monoclinic Ba2Cr2Ti4O13 (C2/m) was studied in HSE06, where its calculated minimum direct band gap equals 3.64 eV.
tetragonal BeZnSi2As4 (I-4) was studied in HISS, where its band gap calculated with HISS equals 2.04 eV and its calculated difference between the lowest direct and fundamental band gaps (E_dir − Eg) in HISS equals 0.00 eV.
Within r²SCAN, cubic Hf3Ga2N (P4_132) is found to have a shear modulus μ of 86 GPa and a Young modulus of 219 GPa.
Within r²SCAN, rhombohedral LuCuO2 (R-3m) is found to have a lattice thermal conductivity along the most conductive direction at 300 K (BTE, r2SCAN) of 21.86 W m⁻¹ K⁻¹.
the (221) tetragonal ordered Mg0.5Zn0.5Ga surface (P4/mmm) was studied in r²SCAN, where its work function φ equals 3.90 eV.
Within r2SCAN's bands fitted to HSE06's (with spin-orbit coupling), β-InSe is found to have an input bandgap (HSE06+SOC) of 1.19 eV.
marokite (CaMn2O4) was studied in r2SCAN+U, where its calculated density equals 4.64 g/cm3 and its decomposition energy (negative if stable) equals -47 meV atom⁻¹. Experiment gives it a density of 4.63 g/cm³ (marokite, calculated from X-ray cell).
scheelite-type ThGeO4 was studied in HSE06, where its calculated minimum direct band gap equals 6.13 eV, its calculated SOC-corrected band gap equals 6.07 eV, its calculated density equals 8.05 g/cm3 and its decomposition energy (negative if stable) equals 18 meV atom⁻¹. When it is measured, the density is 7.98 g/cm³ (scheelite (α), directly measured density).
tetragonal ordered Mg0.5Cd0.5SiP2 (I-4) was studied in r2SCANh, where its calculated minimum direct band gap equals 2.19 eV, its calculated SOC-corrected band gap equals 2.18 eV, its calculated density equals 3.14 g/cm3 and its decomposition energy (negative if stable) equals -2 meV atom⁻¹.
Within HSE06, MgGeAs2 (I-42d) is found to have a calculated minimum direct band gap of 1.51 eV and a calculated SOC-corrected band gap of 1.45 eV.
VO2(B) (C2/m) was studied in r2SCAN, for the best-conducting or the mean polarisation (remark: above a zero of ε1 at 1.02 eV that is too damped to count), where its energy of the first plasmon for the polarisation of highest conductivity or averaged over polarisations equals 10.94 eV.
tetragonal Cd2OSe (I-42d) was studied in r²SCAN, where its shear modulus μ equals 15 GPa and its Young modulus equals 43 GPa.